Simulation summary

Crystal	Space group	Case	Theory	Remark	Relaxed work of separation (both faces together) [J/m²]
Al	Fm-3m	cleavage through a sheet of Bi on Al sites in the (111) plane, 3.63 Bi per nm² or 1 per 4 primitive cells of the plane, neutral cell, cut between atomic planes 2.30 Å apart	PBEsol on rescaled r2SCAN geometries	not checked against measurements; the guests' form in the crystal is probably only metastable	0.906
Co (cobalt)	#194	(0001) cleavage with Zn replacing Co atoms at the fracture plane, Γ_Zn = 4.78 nm⁻² (1 per 4 primitive 2D cells), cell charge q = 0, cleaved between atomic planes spaced by 1.98 Å	r2SCAN on rescaled PBEsol geometries	not checked against measurements	3.83